DFT results

Task: estimate the HSE06 hybrid DFT result for Hf2Ti4CN5 (P3m1).
Answer: calculated band gap 0.0 eV

Task: estimate the PET-OMat-S+D3(BJ) (machine-learned potential) result for CuCNSe (R3m).
Answer: elastic modulus C44 6.65 GPa, polycrystalline Poisson's ratio ν (Hill average) 0.374, isotropic aggregate V_P 4.308 km/s, shear sound speed (polycrystalline) 1.932 km/s and Debye temperature (elastic) 242.0 K

Task: estimate the DFT (PBEsol) result for InGaScAsS3 (Cm).
Answer: enthalpy of formation -0.8 eV atom⁻¹

Task: estimate the r2SCAN meta-GGA result for chalcopyrite-type BeSiP2.
Answer: incompressibility 100 GPa